First-principles data

D022 VPt3 [I4/mmm]; SOGGA11; calculated band gap: 0.0 eV
ordered CdS0.25Se0.75 [R3m], +1% biaxial strain in the (0001) plane; r2SCAN+D3(BJ); calculated band gap: 1.1 eV
KMgBiCl6 [P312]; LDA; calculated band gap: 3.7 eV
ScP2 [P6/mmm]; HSE06; calculated band gap: 0.0 eV
Cu2InAlSSe3 [P1]; HSE06; calculated band gap: 1.6 eV
As2SSe2 [R-3m], -1.5% biaxial strain in the (0001) plane; PBE0-1/3; calculated band gap: 1.8 eV [observed: unstrained As2SSe2 (amorphous): optical gap = 1.62 eV (298 K, photon energy where absorption coefficient is about 8 cm-1, optical transmission)]
PbHgSeTe [P-6m2], on the lattice of SnHgSeTe; HISS; calculated band gap: 0.0 eV
WRh [Pmma]; SCAN+rVV10; calculated band gap: 0.0 eV [observed: WRh (phase not stated): band gap = 0 eV (a metal, no gap)]
Cs4Cu4Te3Se [Cm], -4.5% uniaxial strain along [100]; evGW@r2SCAN; calculated band gap: 2.4 eV
ilmenite-type zinc metatitanate; DSH; calculated band gap: 5.7 eV [observed: band gap = 3.06 eV]
Fe3Ge [Pm-3m], -1% uniaxial strain along [111]; HSE06; calculated band gap: 0.0 eV
Sr2CuGa [R3m]; r2SCAN; calculated band gap: 0.0 eV
Ta3Al2Si4 [C2]; TM; calculated band gap: 0.0 eV
LiInAs [P-3m1]; HSE06; calculated band gap: 0.5 eV
KLu2TaO6 [C2/m]; HSE06; calculated band gap: 5.6 eV
delta-Pd2Al3, at 4.5 GPa; r2SCAN+SOC; calculated band gap: 0.0 eV